Q: What does CCSD(T)//ωB97X-D3(BJ) give for the gas-phase dissociative ionization e⁻ + ReO3H → ReO2H + O⁺ + 2 e⁻ (remark: not checked against measurements; a large triples correction; a ground state's spin is unsure)?
A: The thermochemical threshold energy at 0 K is 20.23 eV.

Q: What does r2SCAN give for an O atom (bonded to 1 In and 3 Zn; 3.88 Å from the defect) at an O vacancy holding two H (charge +2; as one H on metal and a hydroxyl; the missing O was bonded to 1 Ga and 2 Zn; nearest metals Ga at 2.1 Å, Zn at 2.2 Å, Zn at 2.5 Å, Zn at 3.3 Å and Ga at 3.9 Å) in amorphous InGaZnO4 with a low mass density of 5.53 g cm⁻³ (remark: not checked against measurements; a learned potential made the glass; without the cell's charged background, about 0.2 eV higher per unit of positive charge; with the core hole its sign may differ)?
A: The initial-state O 1s binding-energy shift (relative to its element's mean in the defect-free film) is 0.03 eV and the initial-state O 1s binding-energy shift (relative to the same atom without the defect) is 0.03 eV.

Q: What does rev-vdW-DF2 give for the Co(PF3)3 adsorbate on the Co/Si-terminated CoSi2(110) facet?
A: The shortest bond from adsorbate Co to surface Si is 2.35 Å, the shortest bond from adsorbate Co to surface Co is 2.68 Å, the longest Co-P bond length within the adsorbate is 2.09 Å and the F-P bond length within the adsorbate is 1.58 Å.

Q: What does r²SCAN+rVV10 give for MeOH adsorbed on amorphous SiO2 with 2.1 OSiMe3 and 2.1 OH per nm² (non-dissociative adsorption, θ = 0.69 nm⁻²) (remark: not checked against measurements; distant slab atoms move, so it may depend on the cell's size; one small patch, and a learned potential made the glass; the surface is metastable, as it has a lower form)?
A: The adsorption energy (negative if bound) is -0.75 eV.

Task: estimate the RPBE on rescaled r²SCAN geometries result for NbP (I4_1md, no. 109) (remark: not checked against measurements).
Answer: bulk ballistic conductance per area at 300 K (along [110]) 0.0684 ×10¹⁵ S/m²

Q: What does rev-vdW-DF2//r²SCAN+rVV10 give for the reaction O-H* + Hf(NMe2)4 → O-Hf(NMe2)3* + HNMe2 (first ligand exchange) on TiN(111), with a full layer of O in the places of the next N, and H on one O in three (0.93 nm² surface cell) (remark: not checked against measurements)?
A: The reaction energy (from the separated reactants to the separated products, at the best site found) is -1.64 eV.

Q: What does PBE0-D3(BJ)//ωB97X-D3(BJ) give for the gas-phase ion-pair formation e⁻ + SiEtCl → SiCl⁻ + C2H5⁺ + e⁻ (remark: not checked against measurements)?
A: The thermochemical threshold energy at 0 K is 9.71 eV.

Q: What does harmonic transition-state theory on RPBE//rev-vdW-DF2 give for COH* → CO* + H* on the Si-terminated NbSi2(10-12) surface?
A: The log10 of the forward rate constant in s⁻¹ (200 °C) is 8.3, the log10 of the forward rate constant in s⁻¹ (300 °C) is 9.1, the log10 of the forward rate constant in s⁻¹ (400 °C) is 9.6 and the log10 of the backward rate constant in s⁻¹ (300 °C, per site at unit coverages) is -1.8.